r2SCAN+rVV10 gives the etch step (*Si)2SiF2 → the surface without it + SiF2(g) (SiF2 leaving; once the site has reacted with 1 F2) on Si(111) with one F on each top Si atom (surface unit cell of 1.15 nm²) (remark: an adsorbed atom starts beneath the surface; other bonds change too) a ZPVE correction to the reaction energy to the isolated products of -0.12 eV. r2SCAN+rVV10 predicts that the reaction Cl* + H* → HCl(g) (recombinative desorption) at the two atoms of one dimer (Ge-Cl and Si-H) on Ge(001)-(2×1) with no spectator adsorbates around the reaction site (surface cell area 2.56 nm²) has a zero-point correction to ΔE_rxn, to the separated products of -0.07 eV.